DFT results

## reaction of adsorbed SiH₄ with adsorbed Cl to form adsorbed SiH₃ and adsorbed HCl on the Si-terminated (101̄2) facet of NbSi₂
harmonic transition-state theory on r2SCAN+rVV10//rev-vdW-DF2 results
remark: the same calculation in rev-vdW-DF2 missed its lab check on barriers; only an estimate, as no saddle converged
log10 of the forward rate coefficient in s⁻¹ per surface site at 200 °C, for unit coverages of the reactants: -1.0
log10 of the forward rate coefficient in s⁻¹ per surface site at 300 °C, for unit coverages of the reactants: 1.6
log10 of the forward rate coefficient in s⁻¹ per surface site at 400 °C, for unit coverages of the reactants: 3.5
log10 of the reverse rate constant in s⁻¹ at 300 °C, per site at unit coverages: 10.7

## O₂ on clean C54-TiSi₂(001), undissociated, 0.64 molecules/nm²
r2SCAN+rVV10 results
remark: the thin slab distorts; the surface is metastable, as it has a lower form; at best metastable, as a reacted form is lower in r2SCAN+rVV10
sum of the net atomic Bader charges over the adsorbate: -1.42 e
adsorbate-induced work function change: 0.28 eV
unsigned net spin moment of the adsorbate by Hirshfeld population analysis: 0.00 μ_B

## polar orthorhombic (Pca21) HfO2 with Mg on 3.12% of the cation sites and compensating vacancies on 1.56% of the O sites, (111) film at -1% biaxial strain, one quasi-random Hf31MgO63 cell, single domain, axis 1 the long one and 3 along the polarization as counted from fluorite
r2SCAN+rVV10 results
remark: not checked against measurements
d33,f along the film normal: -2.03 pm/V

## non-crystalline In–Ga–Zn oxide with [In]:[Ga]:[Zn] = 4:2:3, O atom (bonded to 1 In, 1 Ga and 2 Zn; 3.68 Å from the defect) at an O vacancy holding one H (charge +1; as H on metal; the missing O was bonded to 3 In and 1 Zn; nearest metals In at 2.1 Å, In at 2.3 Å, Zn at 2.3 Å, In at 2.4 Å and Zn at 3.2 Å)
LAK on r2SCAN geometries results
remark: such values missed their lab check; a learned potential made the glass
¹⁷O QCC (C_Q): -2.12 MHz